First-principles data

La2SeSF2 (Imm2, No. 44) by HSE06 (remark: doubtful: it includes the strain energy of another functional's geometry) → formation energy referenced to the P-6m2 phases of LaSF and LaSeF 6.867 meV per atom
La4Se3SF4 (Fmm2) by HSE06 (remark: doubtful: it includes the strain energy of another functional's geometry) → formation energy referenced to the P-6m2 phases of LaSF and LaSeF 4.790 meV per atom